{"compound": "Si at the Σ5 (310)[001] symmetric tilt grain boundary in fcc Cu", "system": "1.24 solute atoms per nm²", "method": "RPBE", "remark": "the same calculation in r2SCAN missed its lab check", "minimum segregation energy over all sites, relative to the most stable bulk Cu site (negative if bound) [eV]": -0.31}